Calculated properties

We ran r²SCAN+rVV10//rev-vdW-DF2 on the reaction SiI* → I* + Si* on Co/Si-terminated CoSi(100) (remark: not checked against measurements; the slab's lower magnetic state isn't used) and found that its ΔE of reaction with adsorbates at infinite separation is 0.12 eV.
When one Re atom on free-standing nanoporous graphene with a F-terminated one-ring pore (6 C atoms removed, 6 rim atoms each bonded to one F) (at its landing site) is calculated with r²SCAN+rVV10 (remark: this method missed its lab check), the d⊥ from the sheet mid-plane is 2.04 Å.
We ran r²SCAN ΔSCF on r²SCAN+rVV10 geometries on an F atom (bonded to Al, and to Cu of the surface) of intact adsorbed AlMe2F on bare (111)-oriented copper surface (θ = 1.14 nm⁻²) (remark: its lab check passed, but had no case like this) and found that its F 1s XPS peak position on a Fermi-referenced binding-energy scale calibrated with one measured line is 684.19 eV.
When Ru(cymene)(chd) adsorbed on Ru(0001) (chd: 1,3-cyclohexadiene, cymene: p-cymene) is calculated with detailed balance with unit sticking on optB88-vdW//rev-vdW-DF2 (remark: the same calculation in rev-vdW-DF2 missed its lab check on binding energies), the log10(kd/s⁻¹) for desorption at 200 °C is -0.7, the log10(kd/s⁻¹) for desorption at 300 °C is 2.7 and the log10(kd/s⁻¹) for desorption at 400 °C is 5.0.
When the transition state for diffusion of N into the Rh(110) surface (1.6 N atoms/nm², between its most stable site on the surface and that up to 2.15 Å deep) is calculated with rev-vdW-DF2, the N vibrational frequency (lower of two transverse modes, frozen lattice) is 533 1/cm and the frequency ν of the stiffer of the two N vibrations perpendicular to the diffusion path, host held fixed is 768 1/cm.
When chlorine incorporated in place of oxygen in an amorphous In-Zn-O network (In-to-Zn ratio of 2 to 1) is calculated with hybrid DFT (HSE06) (remark: a learned potential made the glass; not checked against measurements; the sites that gave a value needn't be typical), the standard deviation σ of the site-resolved reaction energies for filling oxygen vacancies of charge 0 from ½Cl₂ to give defects of charge +1 with the Fermi level at the bottom of the conduction band is 0.30 eV.
We ran LC-ωPBE-D3(BJ)/SMD//B3LYP-D4 on aqueous Si-N acid hydrolysis of Si(NHSiH₃)₃-NH₂ (SiN cluster model) with H₃O⁺ (with 3 extra explicit water molecules and 1 M etchant, via an associative route) (remark: this method missed its lab check; ωB97M-V's Si-N barriers are far below those from measured etch rates) and found that its activation free energy at 25 °C (largest rise from the reactants or any earlier minimum) is 32.9 kJ mol⁻¹ and its decadic logarithm of the Eyring–Polanyi rate per bond in s⁻¹ at 25 °C with etchant at 1 mol dm⁻³ is 7.0.
When Be2 Nb3 (space group No. 127) is calculated with DFT (r2SCAN) (remark: not checked against measurements), the AFS (sum of spin-up and spin-down) is 32.6 Å⁻², the average carrier speed at the Fermi level is 3.85 ×10⁵ m/s and the N(EF) is 0.828 states/(eV atom).
When an O atom (of a hydroxyl; neighbours Zn at 2.03 Å (which has 4 O), Zn at 2.07 Å (4 O), In at 2.33 Å (6 O); H at 0.965 Å; 0.97 Å from the defect) at interstitial H (charge +1; as a hydroxyl; nearest metals Zn at 2.6 Å, Zn at 2.6 Å, Zn at 2.7 Å, In at 2.9 Å and Ga at 3.1 Å) in a-InGaZnO₄ obtained at a quenching rate of 270 K ps⁻¹ is calculated with LAK on r²SCAN geometries (remark: such values missed their lab check; a learned potential made the glass), the C_Q (e²qQ/h) of ¹⁷O is -7.21 MHz and the asymmetry parameter of the nuclear quadrupole interaction is 0.34.
We ran TASK on r²SCAN geometries on heavily nitrogen-doped SiGe (F-43m, 1.5×10²¹ dopant atoms/cm³ on 6.25% of the germanium sites) (non-SOC calculation, atomically ordered alloy, regular array of charge-neutral dopants, local symmetry 3m, undoped lattice constants from r2SCAN) (remark: not checked against measurements; another form is close in energy, and other methods may prefer it; one dopant per cell can't show mixed charge states) and found that its number of free charge carriers in the host bands per impurity atom is 0.00.
When adsorbed CH₂NCH on Si-terminated tetragonal MoSi₂(112) is calculated with rev-vdW-DF2, the minimum adsorbate–surface C–Si distance is 1.91 Å, the minimum adsorbate–surface N–Si distance is 1.87 Å, the C–H bond distance in the adsorbate is 1.10 Å and the r_max(C–N), adsorbate-internal bonds is 1.47 Å.
When rutile-type TiO₂ ((110) film clamped to the lattice of SnO2, space group Ima2, the ideal rutile cell's axes a ≤ b, single domain at 0 K and fixed strain) is calculated with r²SCAN+rVV10 with PBEsol's Born charges and ε∞ (remark: this method missed its lab check; the cell is polar, so this may be a frozen ferroelectric's response; undoped rutile TiO2 comes out much too soft), the smallest principal value of the zero-frequency dielectric tensor is 43.8, the intermediate principal value of the static permittivity tensor is 88.5 and the static dielectric constant κ along the highest-permittivity principal axis is 119.
We ran DFT (r2SCAN) on an iridium substitutional on silicon in low quartz (silica) (net charge +1 e) (remark: such values missed their lab check; the frozen core may make Si's shifts 10 to 20% too large) and found that its ΔEB(Si 2p) relative to the perfect crystal (initial state, mean of 2 atoms 3.1 Å from the defect centre) is 1.10 eV, its silicon 2p initial-state core-level shift (CLS) in binding energy with respect to the pristine crystal, for the one atom with the lower value among 2 inequivalent types 3.2 Å from the center of the defect is 0.81 eV and its initial-state chemical shift of the silicon 2p binding energy, referenced to the perfect lattice, for the atom with the higher value of 2 distinct kinds lying 3.2 Å from the centre of the defect is 1.25 eV.
When wurtzite AlN with 8.33% La on the cation sublattice, the La atoms filling neighboring basal planes in turn (Al₄₄La₄N₄₈ supercell, zero stress, monodomain) is calculated with r²SCAN+rVV10 (remark: not checked against measurements), the e33 is 1.60 C m⁻², the e31 is -0.54 C m⁻², the e15 is -0.49 C m⁻² and the e31,f is -1.07 C m⁻².
When a Ga atom (bonded to 4 O; 3.39 Å from the defect) at an O vacancy holding one H (charge +1; as H on metal; the missing O was bonded to 3 Ga; nearest metals Ga at 1.9 Å, Ga at 2.3 Å, Ga at 2.3 Å, Zn at 2.5 Å and Ga at 3.4 Å) in amorphous In-Ga-Zn oxide (In:Ga:Zn = 1:2:1) is calculated with DFT (r2SCAN) (remark: not checked against measurements; a learned potential made the glass; without the cell's charged background, about 0.2 eV higher per unit of positive charge; with the core hole its sign may differ), the Ga 1s binding energy shift without final-state effects, relative to the Ga average in the defect-free film is -0.02 eV and the initial-state contribution to the Ga 1s binding energy shift, referenced to the same atom with no defect present is 0.15 eV.
When carbon (space group No. 227) (uniaxial strain εzz, z ⊥ (110), εxx = εyy = εxy = 0) is calculated with DFT (r2SCAN) (remark: past the first instability in r2SCAN), the volume strain εV in tension at ε = 21% is 21.0 %, the volume strain εV in tension at ε = 24% is 24.0 %, the volume strain εV in tension at ε = 27% is 27.0 % and the volume strain εV in tension at ε = 30% is 30.0 %.
When a Zn atom (neighbours O at 1.89, 1.96 and 1.97 Å; nearest metal Zn at 2.58 Å; 1.96 Å from the defect) at an O vacancy holding one H (charge 0; as H on metal; the missing O was bonded to 4 Zn; nearest metals Zn at 2.0 Å, Zn at 2.0 Å, Zn at 2.0 Å, Zn at 2.2 Å and Zn at 3.2 Å) in amorphous oxide with a metal composition of In:Ga:Zn = 1:3:6 is calculated with HSE06 on r²SCAN geometries (remark: not checked against measurements; a learned potential made the glass; it may ionize in a larger cell; the isotropic part lacks core polarization; this form is never the stable one in HSE06), the isotropic part of the ⁶⁷Zn hyperfine interaction is 275 MHz, the smallest-magnitude principal component of the zinc-67 hyperfine interaction is 264 MHz, the principal value of A(⁶⁷Zn) with the second-largest magnitude is 267 MHz and the principal value of A(⁶⁷Zn) with the largest magnitude is 295 MHz.
We ran HSE06-D3(BJ)//r²SCAN+rVV10 with a ωB97M-V cluster correction on the etch step (*Ge)3GeH + H2(g) → (*Ge)2GeH2 + *GeH (H2 breaking the Ge-Ge back bond) on Ge(111), with one H on each top Ge atom (1.25 nm² cell) (remark: not checked against measurements) and found that its adsorption energy of the pre-reaction complex (negative if exothermic) is -0.03 eV and its reaction energy from separated reactants to product is 1.00 eV.
When Zn on Al's site in NiAl (space group Pm-3m) (rich limits set by the pure elements or spontaneous vacancies, ignoring other compounds) is calculated with DFT (r2SCAN) (remark: not checked against measurements), the defect formation energy of dissolved Zn, Ni-rich chemical potentials, bulk Zn reference is -0.50 eV and the defect formation energy of dissolved Zn, Al-rich chemical potentials, bulk Zn reference is 0.55 eV.
We ran DFT (PBEsol) on vacancy-compensated Gd-doped HfO₂ (monoclinic, P21/c) with 6.25% Gd on cation sites and 1.56% vacancies on O sites (lattice-matched to the polar phase's (111) plane under +3% biaxial strain, own minimum-energy orientation, cation disorder from a single Hf₃₀Gd₂O₆₃ SQS) (remark: not checked against measurements) and found that its average clamped static dielectric constant is 19.2, its static κ normal to the film at fixed strain, with the long axis about 55° and the 2-fold axis about 55° off the film normal and the normal in the obtuse angle is 19.3, its mean electronic dielectric constant is 5.00, its lowest principal static κ at fixed strain is 15.8, its middle principal static relative permittivity at fixed strain is 20.2 and its largest principal static dielectric constant at fixed strain is 21.6.
We ran rev-vdW-DF2 on a Cp overlayer on the mixed Al/Co-terminated (110) face of CoAl (supercell area of 0.91 nm²) and found that its work function of the adsorbate-covered surface at 4.4 per nm² is 3.97 eV and its Bader net charge per adsorbed species (mean) at 4.4/nm² is -0.79 e.
When the initial uptake of tetrakis(dimethylamido)hafnium after the inhibitor acetylacetone (enol) (100 Pa; a full layer wherever it stays) on bare W(110) versus AlN(0001), with NH2 on three in four of the top Al atoms and NH3 on the rest (precursor at 10 Pa) is calculated with transition-state theory on r²SCAN+rVV10 (no better than guessing on published processes) (remark: this method missed its lab check on sticking probabilities; first steps on ideal surfaces, not a film's selectivity; this approach missed its lab check on selectivity; uptake on W(110) may be too high), the log10(R_W(110)/R_AlN) for uptake at 150 °C is -13.1, the log10(R_W(110)/R_AlN) for uptake at 250 °C is -11.1 and the log10(R_W(110)/R_AlN) for uptake at 350 °C is -9.7.
We ran rev-vdW-DF2 on r²SCAN+rVV10 geometries on Ta/1H-WSe₂ free-standing monolayer with one Se2 double vacancy, both Se atoms of a column removed (one Ta atom) (remark: the same calculation in r2SCAN+rVV10 missed its lab check) and found that its −ΔE_ads at the most stable site, relative to the free atom is 5.98 eV, its ETS (through-sheet penetration, free atom = 0) is -3.69 eV, its energy at the most stable site relative to an adatom on the pristine sheet is -4.16 eV and its energy relative to an adatom on the pristine sheet at the transition state for passing through is -1.87 eV.
We ran ωB97M-V/C-PCM//B3LYP-D4 on aqueous-phase silicon–nitrogen bond hydrolysis assisted by H₃PO₄ in silicon nitride modeled as the Si(NHSiH₃)(NH₂)₂-NHSiH₃ cluster (with 3 extra explicit water molecules and 1 M etchant, via an associative route) (remark: this method missed its lab check) and found that its ΔG(INT4) vs. separated reactants (adduct, 25 °C) is 13.2 kJ mol⁻¹, its Gibbs free energy of the fifth intermediate (adduct) relative to the separated reactants at 25 °C is -11.3 kJ mol⁻¹, its ΔG(TS6, Si–N cleavage) vs. separated reactants at 25 °C is -9.4 kJ mol⁻¹ and its Gibbs energy ΔG of the post-reactive complex relative to the reactants at infinite separation (25 °C) is -45.2 kJ mol⁻¹.